Computed values

At the r2SCAN level, Y₄Ni₂GaGe₄(401̄) surface (C2/m, monoclinic) (NM calculation) shows a work function of 4.11 eV. According to r2SCAN, Li₂Ga₇(010) surface (Cm, monoclinic) has a work function of 4.05 eV. At the r2SCAN level, the (100) surface of Ca7Ge3N2 (Cmmm) shows a work function of 2.49 eV. According to r2SCAN, GdIrSi₃(100) surface (I4mm, tetragonal) has a work function of 4.26 eV. At the r2SCAN level, Sr₃Ge₂N₂(101) surface (P2₁/m, monoclinic) shows a work function of 2.65 eV. According to PBEsol, NiAs-type scandium monotelluride(101̄0) surface (P6₃/mmc, hexagonal) has a work function of 3.75 eV. At the r2SCAN level, Zr₄CuP(201) surface (P4/mcc, tetragonal) shows a work function of 3.53 eV. According to r2SCAN, La₂ZnRhO₆(100) surface (P2₁/c, monoclinic) has a work function of 3.98 eV. At the r2SCAN level, the (11-22) surface of Sc2Fe3Si (P63/mmc) shows a work function of 3.69 eV. At the r2SCAN level, Sr₄Cd₃Si₅(112̄8) surface (P6̄m2, hexagonal) shows a work function of 3.54 eV. At the PBEsol level, Sc₃Zn₂Al(100) surface (Cmmm, orthorhombic) shows a work function of 3.95 eV. At the r2SCAN+rVV10 level, AuSb₃(101̄7) surface (R3̄m, rhombohedral) shows a work function of 4.45 eV. According to r2SCAN, Ba₈La(110) surface (I4/mmm, tetragonal) has a work function of 2.28 eV. At the r2SCAN level, the (110) surface of Sc3MgC4 (Immm) shows a work function of 3.29 eV. According to r2SCAN, Gd₂Ru₃Al(0001) surface (P6₃/mmc, hexagonal) has a work function of 2.88 eV. At the PBEsol level, SmCuSb₂(103) surface (P4/nmm, tetragonal) shows a work function of 4.15 eV. At the r2SCAN level, the (201) surface of TlAs (C2/m) shows a work function of 3.76 eV. According to r2SCAN, Cu₂AlSi₂(111) surface (P4/nmm, tetragonal) has a work function of 4.60 eV. At the r2SCAN level, Sr₂PdAl₂(100) surface (C2/c, monoclinic) shows a work function of 2.26 eV. At the r2SCAN level, NbMn₂ Laves phase(213̄0) surface shows a work function of 3.97 eV. At the r2SCAN level, PdSnSe(210) surface (P2₁3, cubic) shows a work function of 4.93 eV. At the r2SCAN level, Sr₃Ag₆Cd₅(123) surface (Immm, orthorhombic) shows a work function of 3.30 eV. At the r2SCAN level, the (102) surface of Ta4GeB (P4/mcc) shows a work function of 4.25 eV. According to r2SCAN, Ta₂ReB₂(301) surface (P4/mbm, tetragonal) has a work function of 4.44 eV. According to r2SCAN, the (112) surface of Sc3RuC4 (Immm) has a work function of 3.49 eV. At the r2SCAN level, Pr₆N₅(101̄) surface (C2/m, monoclinic) shows a work function of 2.18 eV. At the r2SCAN level, Sc₅CCl₈(100) surface (C2/m, monoclinic) shows a work function of 3.43 eV. At the r2SCAN+D4 level, YB(011̄8) surface (R3̄m, rhombohedral) shows a work function of 2.83 eV. According to r2SCAN, the (0001) surface of HoHfB4 (P6/mmm) has a work function of 3.11 eV. At the r2SCAN level, YCu₂Sn₂(111) surface (P4/nmm, tetragonal) shows a work function of 4.12 eV. According to r2SCAN, the (20-1) surface of Sc6AsS3 (P21/m) has a work function of 3.58 eV. According to r2SCAN, TbMnSi(001) surface (P4/nmm, tetragonal) has a work function of 2.66 eV.